We ran r2SCAN+SOC + Boltzmann transport with a constant mean free path on orthorhombic Ge4La3Li4 (Immm) (relaxed using the r2SCAN functional, a the shortest axis and c the longest) (remark: the same calculation in r2SCAN missed its lab check; so anisotropic that a polycrystal's value can lie far from the mean) and found that its apparent carrier density from the size of the mean Hall coefficient at 295 K is 0.795 ×10²² cm⁻³ and its Hall mobility at 295 K per nm of mean free path is 2.18 cm²/(V s).
When monoclinic Nb2Se (C2/m) (r²SCAN geometry, b < c < a setting) is calculated with LAK + Boltzmann transport with a constant mean free path (remark: the same calculation in r2SCAN missed its lab check), the apparent carrier density from the size of the mean Hall coefficient at 295 K is 0.965 ×10²² cm⁻³ and the Hall mobility at 295 K per nm of mean free path is 2.51 cm²/(V s).